formula & space group & case & method & result \\
\hline
TiVO$_3$ & No. 221 & at p = 4 GPa & PET-OMat-S (machine-learned potential) & volume 11.2 Å³ per atom \\
HfGeO$_4$ & No. 113 & -1.2% equibiaxial strain in (001) & GGA-PBEsol & mean electron effective mass 0.46 electron masses \\